Computed values

r²SCAN predicts that InAlP2 (P-4m2) containing 1.4×10²¹ Cd atoms/cm³ in place of 12.5% of the Al atoms (neutral dopants arranged periodically in an ordered alloy, fixed undoped r2SCAN cell, without spin-orbit interaction) (remark: the same calculation in HSE06 missed its lab check) has an optical effective mass (undoped host with as many holes in rigid bands) of 0.694 m_e and a unscreened plasma energy (undoped host with as many holes in rigid bands) of 1.64 eV.
TASK on r2SCAN geometries gives α-Ga2O3 (R-3c) with F on 4.17% of the O sites (2.6×10²¹ cm⁻³) (periodic array of neutral dopants, at the undoped r2SCAN lattice, no spin-orbit coupling) (remark: the same calculation in HSE06 missed its lab check) an optical effective mass (undoped host with as many electrons in rigid bands) of 0.539 m_e and a unscreened plasma energy (undoped host with as many electrons in rigid bands) of 2.57 eV.
TASK on r2SCAN geometries predicts that cubic BN (F-43m) with Be on 6.25% of the B sites (5.3×10²¹ cm⁻³) (periodic array of neutral dopants, at the undoped r2SCAN lattice, no spin-orbit coupling) (remark: the same calculation in HSE06 missed its lab check) has an optical effective mass (undoped host with as many holes in rigid bands) of 0.723 m_e and a unscreened plasma energy (undoped host with as many holes in rigid bands) of 3.18 eV.
TASK on r2SCAN geometries predicts that tin-doped c-BN (F-43m) (Sn on 1.56% of B sites, 1.3×10²¹ Sn atoms per cm³) (periodic charge-neutral doping, pristine r2SCAN lattice constants, SOC not included) (remark: the same calculation in HSE06 missed its lab check) has an optical effective mass (undoped host with as many electrons in rigid bands) of 0.397 m_e and a unscreened plasma energy (undoped host with as many electrons in rigid bands) of 2.15 eV.
r²SCAN gives zinc-doped BAs (F-43m) with a dopant concentration of 5.7×10²⁰ atoms/cm³ (1.56% of the boron replaced) (periodic charge-neutral doping, pristine r2SCAN lattice constants, SOC not included) (remark: the same calculation in HSE06 missed its lab check) an optical effective mass (undoped host with as many holes in rigid bands) of 0.327 m_e and a unscreened plasma energy (undoped host with as many holes in rigid bands) of 1.55 eV.
HSE06 on r2SCAN geometries gives chlorine-doped α-Ga2O3 (R-3c), 4.17% O-site substitution, 2.6×10²¹ cm⁻³ (periodic charge-neutral doping, pristine r2SCAN lattice constants, SOC not included) (remark: this method missed its lab check) an optical effective mass (undoped host with as many electrons in rigid bands) of 0.513 m_e and a unscreened plasma energy (undoped host with as many electrons in rigid bands) of 2.64 eV.
HSE06 on r2SCAN geometries gives InAlP2 (P-4m2) with Si on 12.5% of the Al sites (1.4×10²¹ cm⁻³) (ordered alloy, periodic array of neutral dopants, at the undoped r2SCAN lattice, no spin-orbit coupling) (remark: this method missed its lab check) an optical effective mass (undoped host with as many electrons in rigid bands) of 0.438 m_e and a unscreened plasma energy (undoped host with as many electrons in rigid bands) of 2.07 eV.
TASK on r2SCAN geometries predicts that SiGe (F-43m) with V on 6.25% of the Si sites (1.5×10²¹ cm⁻³) (ordered alloy, periodic array of neutral dopants, at the undoped r2SCAN lattice, no spin-orbit coupling) (remark: the same calculation in HSE06 missed its lab check) has an optical effective mass (undoped host with as many holes in rigid bands) of 0.321 m_e and a unscreened plasma energy (undoped host with as many holes in rigid bands) of 2.51 eV.